Computed values

When orthorhombic LaTaON2 [Fmmm] is calculated with HSE06, the formation energy from the elements is -2.04 eV per atom.